Calculated properties

Task: estimate the PET-MAD-S 1.6 (machine-learned potential) result for the Li_Ag defect in Ag2CuSbSe4 (I-42m, #121) (1 in 8).
Answer: substitution energy -2.0 eV

Q: What does AM05 give for the Ag_Ru defect (site 2 of 3) in Ru5Rh2Al7 (P2/m, #10) (1 in 10) (remark: doubtful: it includes the strain energy of another functional's geometry)?
A: The substitution energy is 0.4 eV.